DFT results

[HSE12s] KNaZnSe2 (C2/c), (001) surface, 10.8 Å film: theoretical lowest direct bandgap = 2.865 eV